DFT results

At the r²SCAN level, Ti2AlC (R-3m) (spin-orbit: if heavy) shows a minimum over directions of the phonon-limited resistivity ρ at 300 K (r2SCAN, with SOC correction if any) of 10.64 μΩ·cm, a ratio of worst-direction to best-direction resistivity in r2SCAN, after any SOC correction of 4.81, a ρph(77 K) from Ziman's resistivity formula of 1.05 μΩ·cm, a r2SCAN phonon-limited temperature coefficient of resistivity α at 300 K with any correction for spin-orbit coupling of 0.441 % per K, a Drude momentum relaxation time of electrons at 300 K in r2SCAN, with any spin-orbit coupling correction included of 24.3 fs and a Drude plasma energy at the r2SCAN level, with any correction for the spin-orbit interaction of 3.74 eV.